Calculated properties

## fluorinated monoclinic HfO2(-111) surface (18.3 F/nm²), surface F atom (bonded to Hf; 0.5 Å below the adsorbate-free surface's top heavy atom) beside intact adsorbed RuO4, coverage 0.76 × 10¹⁴ cm⁻²
HSE06 ΔSCF on r²SCAN+rVV10 geometries results
remark: its lab check passed, but had no case like this; the surface is metastable, as it has a lower form; a bond of the surface opens
core-level F 1s binding energy (from the vacuum level of the adsorbate-free surface, calibrated to one measured line): 691.16 eV

## CH3-capped (101) facet of SiO2 in the α-cristobalite phase with 4.9 Si–CH3 bonds per nm², F atom (in C4F6; bonded to C; F-C 1.37 Å; one of 3 alike) of reacted hexafluorobutadiene (turned into C5H3F6 (with CH3 from the slab, on Si)), coverage 0.61 × 10¹⁴ cm⁻²
PBEsol ΔSCF on r²SCAN+rVV10 geometries results
remark: its lab check passed, but had no case like this; other products may be lower
core-level F 1s binding energy (from the vacuum level of the adsorbate-free surface, calibrated to one measured line): 692.02 eV

## bare α-Al2O3(0001), F atom (bonded to C, and to Al of the surface) of intact adsorbed CF3COOH, coverage 0.73 per nm²
r²SCAN ΔSCF on r²SCAN+rVV10 geometries results
remark: its lab check passed, but had no case like this; at best metastable, as a reacted form is lower; a bond of the surface opens
core-level F 1s binding energy (from the vacuum level of the adsorbate-free surface, calibrated to one measured line): 693.29 eV